Calculated properties

β-Si3N4(0001) with 6.0 NH2 and 6.0 NH per nm², surface N atom (bonded to 2 H and Si, and to Sn of the adsorbate; donating 2 H bonds to N; 0.1 Å below the adsorbate-free surface's top heavy atom) beside intact adsorbed SnCl4, coverage 0.67 per nm² | HSE06 ΔSCF on r²SCAN+rVV10 geometries (remark: its lab check passed, but had no case like this) | N 1s BE (vs. E<sub>vac</sub> of the adsorbate-free surface, one-point calibration to experiment) 403.15 eV | N 1s binding energy shift relative to the substrate peak 2.71 eV
α-quartz SiO<sub>2</sub>(0001) with a geminal silanol density of 9.7 nm⁻², N atom (in C12H33HfN4; bonded to H, 2 C and Hf; donating an H bond to O) of reacted Hf(NEtMe)4 (turned into C12H33HfN4 (with H from the slab, on O)), coverage 0.70 per nm² | PBEsol ΔSCF on r²SCAN+rVV10 geometries (remark: its lab check passed, but had no case like this; other products may be lower) | N 1s BE (vs. E<sub>vac</sub> of the adsorbate-free surface, one-point calibration to experiment) 405.42 eV
clean monoclinic ZrO<sub>2</sub>(-111) surface, N atom (in H6NSi2; bonded to 2 Si, and to Zr of the surface) of reacted trisilylamine (split into SiH3 (on O) and H6NSi2 (on Zr)), coverage 0.75 per nm² | HSE06 ΔSCF on r²SCAN+rVV10 geometries (remark: its lab check passed, but had no case like this; other products may be lower) | N 1s BE (vs. E<sub>vac</sub> of the adsorbate-free surface, one-point calibration to experiment) 401.74 eV
half-monolayer (2×1) phase of O in triply coordinated sites on Mo(110), N atom (in C9H17N2Zr; bonded to 2 C and Zr) of reacted ZrCp(NMe2)3 (split into C9H17N2Zr (on Mo and O) and C2H6N (on Mo)), coverage 0.89 per nm² | RPBE ΔSCF on r²SCAN+rVV10 geometries (remark: its lab check passed, but had no case like this; other products may be lower) | Fermi-referenced N 1s XPS binding energy calibrated to a single measured peak 397.94 eV
clean Ru(0001) surface, N atom (bonded to 2 H and C, and to Ru of the surface) of intact adsorbed aniline, coverage 0.99 per nm² | RPBE ΔSCF on r²SCAN+rVV10 geometries (remark: its lab check passed, but had no case like this) | Fermi-referenced N 1s XPS binding energy calibrated to a single measured peak 400.50 eV
OH-terminated amorphous HfO<sub>2</sub> (6.7 OH nm⁻²), N atom (bonded to C and N, and to Hf of the surface) of intact adsorbed 1,2,4-triazole, coverage 0.84 per nm² | r²SCAN ΔSCF on r²SCAN+rVV10 geometries (remark: its lab check passed, but had no case like this; one small patch, and a learned potential made the glass) | N 1s BE (vs. E<sub>vac</sub> of the adsorbate-free surface, one-point calibration to experiment) 405.15 eV
OH-terminated amorphous InGaZnO<sub>4</sub> (6.9 OH nm⁻²), N atom (in C10H31N5Ta; bonded to 2 C and Ta; one of 3 alike) of reacted Ta(NMe2)5 (turned into C10H31N5Ta (with H from the slab, on Ga and O)), coverage 0.86 per nm² | r²SCAN ΔSCF on r²SCAN+rVV10 geometries (remark: its lab check passed, but had no case like this; one small patch, and a learned potential made the glass; the surface is metastable, as it has a lower form; other products may be lower) | N 1s BE (vs. E<sub>vac</sub> of the adsorbate-free surface, one-point calibration to experiment) 402.95 eV
amorphous Al2O3 with 7.2 OH per nm², N atom (bonded to 2 C and Si, and to Al of the surface) of intact adsorbed SiMe2(NMe2)2, coverage 0.90 per nm² | HSE06 ΔSCF on r²SCAN+rVV10 geometries (remark: its lab check passed, but had no case like this; one small patch, and a learned potential made the glass; the surface is metastable, as it has a lower form) | N 1s BE (vs. E<sub>vac</sub> of the adsorbate-free surface, one-point calibration to experiment) 405.18 eV
orthorhombic Hf0.5Zr0.5O2 between TiN(111) electrodes, mean line of the regular N atoms inside the electrode in a stack | PBEsol ΔSCF on r²SCAN geometries (remark: one small model of the interface) | XPS binding energy of N 1s with respect to the Fermi level, calibrated to a single experimental line 397.32 eV
uncovered (111) face of CoSi<sub>2</sub> with a terminal silicon–cobalt–silicon trilayer, N atom (bonded to 2 C and Zr, and to Si of the surface; one of 3 alike) of intact adsorbed Zr(NEtMe)4, coverage 0.91 per nm² | RPBE ΔSCF on r²SCAN+rVV10 geometries (remark: its lab check passed, but had no case like this) | Fermi-referenced N 1s XPS binding energy calibrated to a single measured peak 398.82 eV
bare TiN(100) surface, N atom (in C2H6N; bonded to 2 C, and to Ti of the surface) of the adsorbed product of the step Hf(NMe2)4 → Hf(NMe2)3* + NMe2*, coverage 0.86 per nm² | r²SCAN ΔSCF on r²SCAN+rVV10 geometries (remark: its lab check passed, but had no case like this; the program warned about the relaxation's electronic state; the product may have lower forms; the hole is probably overscreened in this small cell) | Fermi-referenced N 1s XPS binding energy calibrated to a single measured peak 398.01 eV | N 1s binding energy shift relative to the substrate peak 0.79 eV | N 1s core-level shift from the substrate line (final-state part only) 1.05 eV
bare AlN(10-10), surface N atom (bonded to H and 3 Al; level with the adsorbate-free surface's top heavy atom) beside reacted acetic acid (split into C2H3O2 (on Al) and H (on N)), coverage 1.08 per nm² | PBEsol ΔSCF on r²SCAN+rVV10 geometries (remark: its lab check passed, but had no case like this; other products may be lower) | N 1s BE (vs. E<sub>vac</sub> of the adsorbate-free surface, one-point calibration to experiment) 402.66 eV | N 1s binding energy shift relative to the substrate peak 1.31 eV